Q: What does hybrid DFT (HSE06) give for CuAgSn<sub>8</sub> (C222)?
A: The formation energy is 0.10 eV per atom.

Task: estimate the HSEsol+SOC result for Pb<sub>4</sub>SnSe<sub>2</sub>Te<sub>3</sub> (R3m) (ε<sub>biax</sub> = -4.5% in the (0001) plane, all other strains zero).
Answer: calculated band gap 0.00 eV

Q: What does DFT (r2SCAN) give for Hf2VRu (P4/mmm) (remark: not the ground state)?
A: The Drude plasma energy (along c) is 3.276 eV, the resistivity times mean free path, ρλ (mean over directions) is 17.08 10⁻¹⁶ Ω m², the resistivity times mean free path, ρλ (in the basal plane) is 15.85 10⁻¹⁶ Ω m² and the resistivity times mean free path, ρλ (along c) is 20.21 10⁻¹⁶ Ω m².

Task: estimate the DFT-PBEsol result for scandium niobate (Cmc2<sub>1</sub>) (biaxially strained by +2.4% in the (001) plane) (remark: without LO-TO splitting).
Answer: highest zone-center phonon 928 cm⁻¹

Q: What does DFT (r2SCAN) give for Ba2SrMgO (P4/mmm)?
A: The formation energy is -1.13 eV per atom.

Q: What does AM05 give for Ta<sub>2</sub>Hf<sub>2</sub>MoP<sub>5</sub> (P-6m2) (in the Ta<sub>2</sub>Nb<sub>2</sub>MoP<sub>5</sub> lattice)?
A: The density of states within about 0.2 eV of the Fermi level is 0.558 states/eV per atom.

Q: What does DFT (LDA) give for Ag<sub>7</sub>Pt (Fm-3m)?
A: The density of states within about 0.2 eV of the Fermi level is 0.240 states/eV per atom.

Q: What does DFT-PBEsol give for CaPtLi<sub>2</sub> (P4/mmm)?
A: The resistivity times mean free path, ρλ (in the basal plane) is 24.33 10⁻¹⁶ Ω m², the resistivity times mean free path, ρλ (along c) is 11.65 10⁻¹⁶ Ω m², the Poisson's ratio (Hill average) is 0.282, the longitudinal speed of sound in a polycrystal is 3.539 km/s, the transverse speed of sound in a polycrystal is 1.950 km/s and the elastic Debye temperature is 243.5 K.

Q: What does DFT-PBEsol give for GaSnIO6 (P312)?
A: The electron effective mass is 0.36 electron masses.

Q: What does PET-OMAD-S (machine-learned potential) give for bismuth phosphate (I4<sub>1</sub>/a)?
A: The elastic constant C44 is 38.95 GPa, the Poisson's ratio (Hill average) is 0.380, the longitudinal speed of sound in a polycrystal is 5.169 km/s, the transverse speed of sound in a polycrystal is 2.272 km/s and the elastic Debye temperature is 336.3 K.

Task: estimate the rev-vdW-DF2 result for CsIn<sub>4</sub>Br<sub>5</sub> (I4/m).
Answer: hole mass (harmonic mean over directions) 0.708 m_e

Q: What does PET-OMat-S (machine-learned potential) give for AlNiP (P4/nmm) (remark: without LO-TO splitting)?
A: The highest zone-center phonon is 437 cm⁻¹.